First-principles data

Formula & Space group & Case & Method & Remark & Result \\
\hline
palladium (Pd) & - & titanium at a substitutional site, 1 out of 27 & r2SCAN & - & lattice constant a 3.904 Å; mean distance from the doped site to its 12 nearest neighbours 2.724 Å; change in volume per atom -0.144 % \\
Sc2GeSe4 & R3m & S substituting for Se (site 1 of 4), 1 in 16 & LDA & doubtful: it includes the strain energy of another functional's geometry & substitution energy -0.17 eV \\
Ca$_{3}$Ir$_{2}$B & C2/c, #15 & neutral calcium vacancy defect (3-fold site), 24-atom simulation cell & r2SCAN & - & density of states within about 0.4 eV of the Fermi level 0.391 states/eV per atom \\
Rb$_{2}$CaBr$_{4}$(010) slab & C2/m, #12 & 10.8 Å thick layer & HISS & - & ionization energy 7.21 eV \\
Fe$_{4}$AlSi$_{3}$ & P4/mmm, #123 & - & MS-B86bl & - & density of states within about 0.4 eV of the Fermi level 0.406 states/eV per atom \\
TiVAl$_{2}$(110) slab & P4/mmm, #123 & 3.8 Å thick layer & LDA & - & work function 3.94 eV \\
Ti$_{5}$Ge$_{3}$ & P6$_{3}$/mcm, #193 & germanium-site vanadium, 1 out of 12 & PBEsol & - & substitution energy 2.75 eV \\
CsRbAg$_{2}$HfSe$_{4}$ & P2, #3 & hafnium-site bismuth, 1 out of 4 & PBEsol0 & - & calculated widest gap near the Fermi level 1.663 eV; net spin moment of the cell 1 μB; largest spin moment on one atom 0.187 μB \\
iron germanide (FeGe) & Pm-3m, #221 & - & PBEsol+DMFT & - & largest lasting moment of a d shell in the paramagnet 0.189 μB; largest instantaneous moment of a d shell 1.678 μB; mass enhancement of the quasiparticles 1.373 \\
perovskite barium tin oxide & - & barium-site gadolinium, 25% Gd substitution & optB86b-vdW+U & doubtful & net spin moment of the cell 6.959 μB; largest spin moment on one atom 6.852 μB \\
NbPd9Ag2 & P4/mmm & neutral Ag-on-Pd antisite (site 2 of 4), 24-atom cell & r2SCAN+D3(BJ) & - & density of states within about 0.4 eV of the Fermi level 0.676 states/eV per atom \\
Hf2ZnIn & - & (110) film, about 8 Å thick, with Ga for the outermost In & v2-sregTM & - & work function 3.90 eV \\
scandium monotelluride (ScTe) & P6$_{3}$/mmc, #194 & - & r2SCAN+rVV10 & - & density of states within about 0.4 eV of the Fermi level 0.641 states/eV per atom \\
Pt$_{2}$Ni$_{12}$Ge$_{7}$ & P-6, #174 & germanium-site gallium (site 1 of 3), 1 out of 14 & PBEsol & - & density of states within about 0.4 eV of the Fermi level 0.572 states/eV per atom \\
Bi$_{3}$SbGe$_{2}$O$_{10}$ & P1, #1 & - & r2SCAN & - & calculated band gap 2.82 eV \\
SnGe$_{3}$Se$_{8}$ & C2, #5 & - & HSE06 & - & lattice constant a 8.598 Å; lattice constant b 9.691 Å; lattice constant c 8.607 Å; β of the conventional cell 90.02 ° \\